CaGe [#63]
functional: r2SCAN meta-GGA
density: 3.80 g/cm³
cohesive energy: 3.74 eV/atom
states at Fermi level: 0.338 per eV per atom

Rh3Cu/Ir(111) at +0.3% strain, 180 °C
functional: our DFT code (PBE)
d-band centre: -1.84 eV
lowest exchange energy with the second layer: -0.04 eV
C-O stretch of atop CO: 2022 cm⁻¹
desorption temperature: 587 K
CO coverage: 0.75 ML

BaCuSi [P63/mmc]
functional: DFT (PBE)
volume: 25 Å³/atom

Ba3Ta5N10 [#8], (1 1 1) surface plane
functional: DFT (PBE)
surface energy: 0.9 J/m2

PrNiSi [#109]
functional: r2SCAN meta-GGA
remark: 4f moments left out
net moment: 0.0 μB/atom

CuGaSnSe4 [#82]
functional: HSE06 hybrid DFT
calculated band gap: 1.4 eV
observed: CuGaSnSe4 (tetragonal): band gap 1.42 eV

AgScP2S6 [#163]
functional: HSE06+D3
calculated least direct gap: 2.98 eV
density: 3.35 g/cm³
energy above competing phases: -38 meV/atom

Pd deposited on Pd(100) at 480 K at a rate of 0.05 ML/s
functional: VASP (PBE)
terrace barrier: 0.737 eV
log10 of the islands per cm²: 12.12
seed left bare at 1 ML: 20.8 %
atoms swapped into the seed: 0.0 %

CuAlI4 [#82]
functional: HSE06 hybrid DFT
calculated least direct gap: 3.84 eV

Ba2AlTaO6 [#225]
functional: r2SCAN meta-GGA
bulk modulus: 178 GPa

La5Sb3Br [#193]
functional: r2SCAN+rVV10
density: 6.96 g/cm³
energy above competing phases: -39 meV/atom
cohesive energy: 4.90 eV/atom
states at Fermi level: 0.59 per eV per atom

MoS2: monolayer MoS2 with 3 H added and 1 S removed, structure 313d01
functional: our DFT code (PBEsol)
energy from the start: -0.85 eV

(Mg, Te) co-doped InP–10% GaP (10^18.85 cm⁻³ Mg, 10^18.8 cm⁻³ Te) annealed at 475 °C after growth at 1000 °C in 10^−1 bar of hydrogen at anion share 0.5
functional: VASP (PBEsol)
log10 of the holes per cm³: 17.77
log10 of the solubility per cm³: 19.90
supersaturation: -0.291 eV

LiSrCuSe2 [Pnma], interstitial H
functional: r2SCAN+rVV10, against HSE06's band edges
defect's donor level, below the conduction-band bottom: 1.43 eV
defect's acceptor level, above the valence-band top: 0.93 eV
defect's deepest level, from the nearer band edge: 0.93 eV

BAs grown at 900 °C (anion share 1) with Be at a doping level of 10^18.75 cm⁻³
functional: our DFT code (r2SCAN)
remark: an upper limit
log10 of the compensating charge per cm³: 12

HfO2: polar orthorhombic HfO2 with 1 C, 1 Ti and 1 H added, and 1 Hf removed, in charge state +1, structure 684fce
functional: our DFT code (PBEsol)
energy from the start: -1.72 eV